Computed values

Crystal & Case & Theory & Remark & E$_{bind}$ to an adjacent Mo vacancy (> 0 for attraction) [eV] \\
\hline
amorphous MoN with one Mo atom replaced by B & avg. over sites & PBEsol on r²SCAN geometries & not checked against measurements; a learned potential made the glass; only 1 site gave a value; sites were chosen for an easy hop of the host's atom & 0.72 \\